Calculated properties

Task: estimate the HSE result for a C interstitial (C$_\text{i}$) in 3C-silicon carbide (net spin 0 μB at charge +2 and 1 μB at charge +1) (remark: such values missed their lab check).
Answer: energy released on relaxing charge state +2 from the equilibrium geometry of charge state +1 to its own 0.55 eV, Huang–Rhys factor in charge state +2, starting from the geometry of charge state +1 8.7, effective mode energy in charge state +2, one-dimensional +2/+1 configuration coordinate 58 meV, energy released on relaxing charge state +1 from the equilibrium geometry of charge state +2 to its own 0.58 eV, Huang–Rhys factor in charge state +1, starting from the geometry of charge state +2 8.9 and effective mode energy in charge state +1, one-dimensional +2/+1 configuration coordinate 61 meV

Task: estimate the RPBE//r²SCAN+rVV10 result for the etch step (*N)2SnF2 + HF(g) + H2O(g) → (*N)SnF3···*NH + H2O(g) (HF adding across the Sn-N back bond, with H2O as the proton's relay; once the site has reacted with 1 HF; Sn in place of the reacting Si atom; the site also has a dative bond to *NH2) on β-Si$_{3}$N$_{4}$(0001) (NH$_{2}$: 6.0 nm⁻², NH: 6.0 nm⁻²) (1.50 nm² cell) (remark: not checked against measurements).
Answer: ΣE(isolated products) − ΣE(isolated reactants) -0.19 eV, reaction energy before product desorption (relative to isolated reactants) -0.47 eV and desorption energy of the gas-phase product 0.28 eV

Task: estimate the r²SCAN+rVV10//rev-vdW-DF2 result for Al(CH$_{3}$)$_{2}$Cl* dissociation to Al(CH$_{3}$)$_{2}$* and Cl* on the Al/Ni-terminated NiAl(110) surface at a preadsorbed CO coverage of 8.5 nm⁻² (0.94 nm² cell) (remark: the same calculation in rev-vdW-DF2 missed its lab check on clean surfaces' barriers; the saddle has no imaginary mode on a rigid slab; it binds differently on the clean surface).
Answer: transition-state destabilization relative to the clean surface, both energies referenced to the gas (positive = less stable) 0.93 eV

Task: estimate the HSE result for the vacancy–H complex (V$_\text{O}$–H$_\text{i}$) in hexagonal lanthana in P-3m1, no. 164 (charge -3, spin 1, on the O site with 4 La at a mean 2.39 Å, about C3v symmetry, nucleus: H with 4 La at 2.28 to 2.38 Å, part of the defect, 2.28 Å from the atom with the most spin) (remark: not fully relaxed).
Answer: isotropic hyperfine constant a of the ¹H nucleus -2.73 MHz, ¹H anisotropic hyperfine constant b (A∥ = a + 2b) -0.50 MHz, atomic spin population (Voronoi partitioning) 0.043 electrons and integrated s spin density inside the atomic PAW sphere -0.001 electrons

Task: estimate the r²SCAN+rVV10 result for the reaction AlCH3(g) + H* → AlH(CH3)* (insertion in a surface bond) at a surface N atom on H-covered (000-1) surface of GaN (H on three top atoms in four, 1.05 nm² cell).
Answer: zero-point correction to E$_{a}$ from the adsorbed state -0.18 eV, zero-point energy correction to the transition-state energy relative to the separated reactants -0.10 eV, ZPE correction to the adsorption energy of the unreacted adsorbed state 0.07 eV and change in zero-point energy from the separated reactants to the product -0.01 eV

Task: estimate the GGA-PBEsol result for the band of the C-C stretch of CH3 bonded to C (mixed with the rock of CH3 bonded to C; the higher in wavenumber of 2 such; one mode per cell) at the reacting site before the step O-AlMe(OiPr)* + H2O → O-Al(OH)(OiPr)* + CH4 (earlier: AlMe2(OiPr) monomer binds at O-H and loses Me as CH4) on OH-terminated amorphous InGaZnO$_{4}$ (6.9 OH nm⁻²) (1.2 nm² cell) (remark: such values missed their lab check in r2SCAN+rVV10; one small patch, and a learned potential made the glass).
Answer: harmonic normal-mode frequency 1133 cm⁻¹

Task: estimate the HISS + one-dimensional multiphonon theory with HSE06 coupling result for B on Al's site next to interstitial H in wurtzite AlN in P63mc (net spin 1 μB at charge 0 and 0 μB at charge -1, in a metastable form at charge 0) (remark: one charge is never the lowest (negative U); from an extrapolated curve; other routes probably dominate; such values missed their lab check badly, and real capture can be far faster).
Answer: σ$_{p}$ (direct multiphonon, 300 K, q = -1) 2.8e-18 cm²

Q: What does HSE give for Te substituting for O (Te$_\text{O}$) in cubic indium(III) oxide (net spin 1 μB at charge +5 and 0 μB at charge +4) (remark: one charge is never the lowest (negative U); it has rearranged away from the named sites; an unsure charge correction; the host also self-traps holes; such energies were too low in their lab check)?
A: The vertical valence-band-to-defect transition energy, initial charge +5 is 1.50 eV.

Task: estimate the rev-vdW-DF2 result for BH$_{3}$* dissociation into BH$_{2}$* + H* on the Mo(110) surface at an acac coverage of 2.3 nm⁻² (1.75 nm² cell, acac: acetylacetonate) (remark: this method missed its lab check on clean surfaces' barriers; the layer has a lower arrangement that the search missed; the barrier may be too high, as the path starts above the reactants' lowest state).
Answer: transition-state energy relative to the adsorbed reactant 0.47 eV

Q: What does r²SCAN with semicore states give for an O atom (bonded to 2 In and 1 Ga at 1.82 to 2.13 Å) in amorphous In-Ga-Zn oxide (In:Ga:Zn = 2:3:1) (defect-free, quenched sample 6) (remark: such values missed their lab check; a learned potential made the glass)?
A: The ¹⁷O quadrupolar coupling constant C_Q is 4.27 MHz.

Task: estimate the r²SCAN result for the Σ5 (210)[001] symmetric tilt coincidence-site-lattice boundary in CsCl-type RuAl with Co occupying the Al site (substituting on the most open Al site, one solute atom per 1.19 nm²) (remark: not checked against measurements).
Answer: segregation energy relative to a substitutional site in bulk RuAl (negative = favorable segregation) -0.08 eV

Task: estimate the ωB97M-V/SMD//B3LYP-D4 result for the intermediate in the aqueous cleavage of the Si-O bond of Si(CH3)2(OH)-OSi(OH)3 (a cluster model of a low-k organosilicate) by water (helped by NH3) (3 further explicit waters, etchant at 1 mol/L, associative path; at this point: adduct).
Answer: Wiberg index of the scissile Si–O bond to the leaving group 0.66, IAO partial charge of the central Si 1.66 e and IAO-derived partial atomic charge on the O being displaced -1.01 e

Q: What does r²SCAN give for Os substituting for Zn (Os$_\text{Zn}$) in zincite (zinc(II) oxide) (net spin 2 μB at charge +2 and 3 μB at charge +1, in a metastable form at charge +2) (remark: a lower electronic state was found; the spin is unsure; such values missed their lab check)?
A: The energy released on relaxing charge state +2 from the equilibrium geometry of charge state +1 to its own is 1.02 eV, the Huang–Rhys factor in charge state +2, starting from the geometry of charge state +1 is 50, the effective mode energy in charge state +2, one-dimensional +2/+1 configuration coordinate is 17 meV and the effective mode energy in charge state +1, one-dimensional +2/+1 configuration coordinate is 19 meV.

Q: What does ωB97M-V//r²SCAN+rVV10 give for MgCp2 adsorbed on bare Cu2O(111) (coverage 0.81 per nm², intact) (remark: not checked against measurements; partly dissociated, with a bond stretched by over 18%; a bond of the surface opens)?
A: The E$_{slab}$+ads − E$_{slab}$ − E$_{ads}$,free is -2.25 eV.

Task: estimate the GGA-PBEsol result for the band of the symmetric C-H stretch of CH3 bonded to N (2 modes per cell) at the reacting site before the step O-H* + O-SiMe2(NMe2)* → (O)2SiMe2* + HNMe2 (earlier: SiMe2(NMe2)2 binds at O-H and loses NMe2 as HNMe2) on OH-terminated α-Al$_{2}$O$_{3}$(0001) with 15.3 bridging OH nm⁻² (1.4 nm² cell) (remark: not checked against measurements; rough, from few k-points).
Answer: IR intensity per cell summed over both in-plane directions 94 km/mol

Q: What does transition-state theory on r²SCAN+rVV10 give for the reaction Si-H + HCl → Si-Cl + H2 of one molecule with one Si-H bond in hydrogenated amorphous silicon, with 10% H (modelled as H12Si108) (at one 1.49 Å bond picked as typical, with the attacked Si bonded to 2 H and 2 Si, and the leaving H to 1 Si) (remark: not checked against measurements; a learned potential made the glass; some cells of the glass have a lower form; may be several orders of magnitude too high; no tunnelling or back reaction)?
A: The log10 of the number of reactions per bond per second at 25 °C when equilibrated with the gas at 1 bar is -21.5.

Task: estimate the r²SCAN result for Ga impurity in molybdenum disilicide in I4/mmm, no. 139 (rich limits set by the pure elements or spontaneous vacancies, ignoring other compounds) (remark: this method missed its lab check; may not be converged with the cell's size; this route is in doubt).
Answer: equilibrium activation energy Q for diffusion via Si vacancies in the Mo-rich limit, measured from its lowest-energy site 2.49 eV and activation energy for Si-vacancy-mediated diffusion at equilibrium under Si-rich conditions, referenced to the most stable site 3.20 eV

Q: What does HISS give for the W–H complex (W$_\text{Hf}$–H$_\text{i}$) in baddeleyite-type hafnia (net spin 1 μB at charge 0 and 2 μB at charge -1) (remark: such barriers missed their lab check, and real ones can be far lower)?
A: The classical barrier to electron trapping by the defect in charge state 0, from configuration-coordinate curves is 0.00 eV and the nonradiative electron capture barrier in the Marcus approximation, charge state 0 before capture is 0.00 eV.

Q: What does GGA-PBEsol give for the band of the O-H stretch of hydrogen-bonded OH bonded to Si (one mode per cell) at the reacting site before the step Hf-O-H* + Ti(OMe)4 → Hf-O-Ti(OMe)3* + MeOH (earlier: HfCl4 binds at O-H and loses Cl as HCl, then H2O replaces the grafted group's Cl with OH, releasing HCl (three times)) on α-cristobalite SiO$_{2}$(101) slab bearing 4.9 single silanols (≡Si-OH) per square nanometer of surface (1.6 nm² cell) (remark: not checked against measurements)?
A: The IR band intensity per simulation cell (electric field along the surface normal) is 290 km/mol.

Q: What does HSE06+D3(BJ)//r²SCAN+rVV10 give for a 4-atom Fe cluster on a free monolayer of MoS2, with one top S in 16 missing (unreacted with the surface) (remark: the same calculation in r2SCAN+rVV10 missed its lab check; rests on an intact structure that is metastable against reacting with the surface; the flat form isn't level)?
A: The relative energy of the upright or heaped isomer with respect to the flat-lying isomer is -0.22 eV.

Q: What does r²SCAN give for the (10-10) surface of TiB2 in P6/mmm (AlB2-type structure, 15.7 Å slab, relaxed in the 1×1 cell, cut between atomic planes 0.87 Å apart, with B outermost on one side and Ti on the other, on the side cut with B outermost, for the outermost B atom) (remark: r2SCAN probably overstates the clean faces' magnetism)?
A: The z − z$_{bulk}$ (z along the outward surface normal) is -0.26 Å, the in-plane displacement from the bulk position is 0.00 Å, the QTAIM atomic charge is -0.96 e and the shortest B-B interatomic distance is 1.608 Å.

Task: estimate the r²SCAN result for Rh substituting for Zr (Rh$_\text{Zr}$) in monoclinic zirconium dioxide in P2$_{1}$/c, no. 14 (charge -3).
Answer: q$_{Bader}$(O) for one atom 3.1 Å from the defect center (higher of 2 distinct values at this distance) -1.23 e, mean QTAIM charge q(O) of 2 atoms 3.2 Å from the centre of the defect -1.31 e, Bader effective charge of an individual Zr atom at a distance of 3.5 Å from the defect center 2.65 e, mean QTAIM charge q(Zr) of 2 atoms 3.6 Å from the centre of the defect 2.65 e, Bader effective charge of an individual O atom at a distance of 3.6 Å from the defect center -1.36 e and Bader effective charge of an individual Zr atom at a distance of 3.8 Å from the defect center 2.62 e

Task: estimate the r²SCAN+rVV10 on rev-vdW-DF2 geometries result for an ordered monolayer of the phosphonic acid C11H25O4P (R-PO(OH)2 → RPO3H* + ½ H2, R = 11-hydroxyundecyl) on unmodified TiN (100) surface (3.74 molecules per nm², 1 per cell) (remark: this kind of calculation missed its lab check; such changes were mostly too negative).
Answer: work function difference (coated minus uncoated) 1.18 eV

Q: What does HISS give for an As-vacancy defect near the interface of pseudomorphically strained In$_{0.5}$Ga$_{0.5}$As on InP(001) (6.6 Å into the In0.5Ga0.5As from interface 1, at a site bonded to 2 Ga + 2 In) (remark: one site in one model; a metastable level in HSE06; the same calculation in HSE06 missed its lab check)?
A: The defect transition level (+3/+2) above E$_{V}$ of In$_{0.5}$Ga$_{0.5}$As is 0.21 eV.

Task: estimate the PBEsol on HSE06 geometries result for the W–Y complex (W$_\text{Hf}$–Y$_\text{Hf}$) in HZO in Pc, no. 7 (polar orthorhombic phase, Hf and Zr in alternate (001) planes, charge -1, spin 1, about C1 symmetry, nucleus: Zr with 7 O at 2.04 to 2.31 Å, 3.43 Å from the atom with the most spin).
Answer: atomic spin population (Voronoi partitioning) 0.014 electrons

Q: What does r²SCAN give for an O atom (bonded to 1 In and 3 Zn; 3.28 Å from the defect) at interstitial H (charge -1; as H on metal; nearest metals Zn at 1.7 Å, Zn at 1.7 Å, Zn at 2.1 Å, In at 3.4 Å and Zn at 3.5 Å) in amorphous In-Zn mixed oxide with a molar In-to-Zn ratio of 1:1 (remark: such values missed their lab check; a learned potential made the glass; usually not the lowest form at this charge; includes a lasting rearrangement of the glass)?
A: The ¹⁷O quadrupolar coupling constant C_Q is 3.01 MHz and the EFG asymmetry parameter η is 0.13.

Task: estimate the rev-vdW-DF2 result for an ordered monolayer of the alcohol C8H18O (R-OH → RO* + H*, R = octyl, H* on a surface anion) on clean rutile GeO$_{2}$ (110) surface (remark: this kind of calculation missed its lab check; sensitive to the slab's thickness; at one density or more, protons moved, so the layer isn't quite the equation's product).
Answer: grafting density giving the lowest per-molecule energy (of 2.8, 3.74 and 4.2) 2.80 molecules/nm²

Q: What does r²SCAN with semicore states give for an O atom (bonded to 3 Ga at 1.84 to 2.01 Å) in amorphous In-Ga mixed oxide with a molar In-to-Ga ratio of 1:1 (defect-free, quenched sample 5) (remark: such values missed their lab check; a learned potential made the glass)?
A: The ¹⁷O quadrupolar coupling constant C_Q is 5.15 MHz.

Task: estimate the r²SCAN+rVV10 result for a free-standing (100) slab of polar orthorhombic (Pca21) ZrO$_{2}$ with 6 cation layers (polar axis c, 1×2 cell, bare, doped with 1 Sn for Zr per 51 Å² cell, dopants in the middle layers) (remark: not checked against measurements; the doped film is only metastable; the k-mesh can miss a band edge).
Answer: ionization potential (IP) at the face with the higher vacuum level 7.59 eV, IP (surface with the lower vacuum level) 7.38 eV, electron affinity of the surface with the higher vacuum level 3.78 eV, electron affinity (EA) on the lower-vacuum-level side 3.57 eV and theoretical band-gap energy (counting any surface states) 3.81 eV

Task: estimate the r²SCAN-D4/SMD//B3LYP-D4 with no outer waters result for the aqueous equilibrium [Cd(C2H7NO)(H2O)4]²⁺ + C2H7NO ⇌ [Cd(C2H7NO)2(H2O)2]²⁺ + 2 H2O (ligand, in any protonation state: ethanolamine) (remark: the same calculation in ωB97M-V/SMD missed its lab check; the method's mean absolute error on like measurements is 10.1 log units).
Answer: log K for binding at 25 °C 5.4

Task: estimate the DFT-LDA result for Hf$_{0.5}$Zr$_{0.5}$O$_{2}$:Ba (3.12 cat%) in the monoclinic P21/c phase with compensating V_O on 1.56% of sites (clamped to the polar phase's (111) plane at +1% biaxial strain, in its own lowest orientation, one quasi-random Zr16Hf15BaO63 cell) (remark: not checked against measurements).
Answer: total energy relative to the ferroelectric orthorhombic (Pca2_1) film 25.0 meV per formula unit

Task: estimate the r²SCAN result for Ga diffusion via vacancies in rhodium aluminide in Pm-3m, no. 221 (on Al's site, paired with a vacancy of Al) (remark: this method missed its lab check).
Answer: activation energy for diffusion with a frozen-in vacancy concentration 2.10 eV